First-principles data

Task: estimate the PBEsol result for Fe-doped wurtzite GaN with Fe on 8.33% of cation sites (fully relaxed Ga₄₄Fe₄N₄₈ supercell, one special quasi-random structure) (remark: not checked against measurements; the gap is narrow, which makes responses unsure).
Answer: piezoelectric coupling coefficient kt^2 1.4 %

Q: What does ωB97M-V//ωB97X-D3(BJ) give for the CaBr + Br channel of gas-phase CaBr₂ dissociation (remark: not checked against measurements)?
A: The dissociation energy at 0 K is 4.37 eV.

Q: What does rev-vdW-DF2//r2SCAN+rVV10 give for the reaction O-H* + Si2Cl6 → O-Si(SiCl3)Cl2* + HCl (first ligand exchange; SiCl3 = trichlorosilyl) on SiO₂(101) surface (α-cristobalite) bearing 4.9 OH/nm² as single silanols (A = 1.63 nm² per surface cell) (remark: not checked against measurements)?
A: The E_ads before reaction (negative = bound) is -0.48 eV, the E_rxn (separated products vs. separated reactants) is -0.48 eV, the energy of the adsorbed products relative to the separated reactants, before desorption is -0.61 eV and the energy needed to release the adsorbed product into the gas phase is 0.12 eV.

Task: estimate the PBEsol result for ZrO₂:Sn (polar orthorhombic, Pca2_1) with Sn on 3.12% of cation sites and 1.56% of O sites vacant, the vacancies uncompensated (at zero stress, one Zr₃₁SnO₆₃ SQS realization, spatially uniform switching, roles of polar and spacer layers exchanged) (remark: not checked against measurements).
Answer: barrier height for polarization switching 46.6 meV per formula unit, end-point energy difference of the switching path (final minus initial) at fixed dopant arrangement 20.5 meV per formula unit and spontaneous polarization Ps (half the switched charge along c) 51.7 μC/cm2

Q: What does PBEsol + Landauer transport give for N-doped Σ5 (310)[001] symmetric tilt grain boundary in fcc Cu (solute in interstitial positions, 4.95 per nm² of boundary area) (remark: the same calculation in r2SCAN missed its lab check on pure metals' clean boundaries; may not be converged)?
A: The solute-induced increase in specific grain boundary resistance is 0.76 fΩ m², the AR is 0.911 fΩ m², the average electron reflection coefficient is 51.1 % and the Landauer conductance per unit cross-sectional area is 0.5609 ×10¹⁵ S/m².

Task: estimate the r²SCAN result for an In atom (with a share of the trapped electrons; neighbours O at 2.11, 2.14, 2.26 and 2.27 Å; nearest metal In at 3.11 Å; 1.75 Å from the defect) at an O vacancy holding one H (charge -1; as H on metal; the missing O was bonded to 4 In; nearest metals In at 1.7 Å, In at 1.9 Å, In at 2.2 Å, In at 3.1 Å and In at 3.7 Å) in amorphous In-Ga-Zn-O (In:Ga:Zn = 10:1:1) (remark: a learned potential made the glass; it may ionize in a larger cell; metals trap two of the electrons, and in HSE06 such forms are almost never as stable as charge +1).
Answer: Δns in the atomic sphere relative to the same atom without the defect 0.15

Task: estimate the rev-vdW-DF2//r2SCAN+rVV10 result for the reaction O-[C4H12NSi]* + Ru(EtCp)2 → O-Ru(EtCp)* + [C4H12NSi]EtCp (Ru(EtCp)2 = bis(ethylcyclopentadienyl)ruthenium) at a full inhibitor layer of bis(dimethylamino)dimethylsilane (bound by SiMe2(NMe2)2 + H* → SiC4H12N* + C2H7N; 1.8 per nm²), less one molecule per cell, on amorphous Al2O3 with 7.2 OH per nm² (1.11 nm² cell) (remark: not checked against measurements; one patch of a glass that a learned potential made; the slab has a lower form).
Answer: energy change of reaction from isolated reactants to adsorbed products 3.04 eV and reaction energy including product desorption, relative to the separated reactants 3.65 eV

Q: What does ωB97X-D3(BJ) give for gaseous Se(NMe2)(OH)⁻ (doublet, anion of: (dimethylamido)(hydroxo)selenium)?
A: The E_ZPE is 2.542 eV.